Hf3Cr2In3 (Immm) was studied in MACE-MPA-0 (machine-learned potential) (remark: not the ground state; doubtful: it relaxed to a cell whose proportions differ from the given one's by over 8%), where its V/N equals 19.7 Å^3/atom. LaPt3B (P4mm) was studied in r2SCAN meta-GGA, where its V/N equals 16.8 Å^3/atom. AuSbAs (P2_13) (at 2 GPa) was studied in N12, where its V/N equals 21.7 Å^3/atom. Within rev-vdW-DF2, Ge2S3Se (Pm) is found to have a lowest ω_opt(Γ) (< 0 if imaginary) of 90.51 cm-1. Heusler MnCo2Ge (-1% biaxial strain in the (111) plane) was studied in DFT (PBEsol), where its net magnetization equals 1.25 μB per atom. Measurements on unstrained MnCo2Ge (L21, Fm-3m) find a saturation moment per atom of 1.28 μB (spontaneous magnetisation at 4.2 or 5 K). Within HSE06+D3(BJ), C2H6Cd (P2_1/c) is found to have a calculated electronic band gap of 4.86 eV. Within TASK, Li2Bi2O2SSe (P4mm) is found to have a calculated electronic band gap of 2.45 eV. TiWMoCo (Imm2) (on the lattice of TiNbMoCo) was studied in HSE06 hybrid DFT, where its net magnetization equals 0.42 μB per atom. KNiGaF6 (P312) (spins up-up-down) was studied in WC, where its net magnetization equals 0.07 μB per atom. ordered Hf0.25Zr0.25Ti0.5NiSi (Cm) (+0.8% uniaxial strain along [100]) was studied in r2SCAN meta-GGA, where its V/N equals 14.6 Å^3/atom. Within HSE06 hybrid DFT, La3Pt2O7 (I4/mmm) (on the lattice of La3Ni2O7) is found to have a density of electronic states g(E) within roughly 0.4 eV on either side of the Fermi level of 0.119 states/eV per atom. La2YScO6 (P2_1/c) (+1.6% biaxial strain in the (001) plane) was studied in DFT (PBEsol), where its V/N equals 14.3 Å^3/atom. PbO2 (Fm-3m) was studied in DFT-LDA (remark: doubtful: it includes the strain energy of another functional's geometry), where its ΔHf equals -1.08 eV/atom. In experiments on PbO2 (plattnerite, P42/mnm), the formation enthalpy is -277.4 kJ/mol (298.15 K). Within TASK, HfZrMoSe6 (R3) is found to have a net magnetization of 0.22 μB per atom. Within HSE06 hybrid DFT, MgGa2Se4 (P-42m) is found to have a V/N of 25.5 Å^3/atom. Within r2SCAN meta-GGA, NiAs-type PdTe (+1.5% shear strain between [1-100] and [0001]) is found to have a lowest ω_opt(Γ) (< 0 if imaginary) of 73.57 cm-1.